Computed values

At the r²SCAN+SOC level, Pt₄Sn(100) (space group #87) (9.4 Å film) (remark: doubtful: it includes the strain energy of another functional's geometry) shows a surface energy per unit area of 1.48 J/m^2.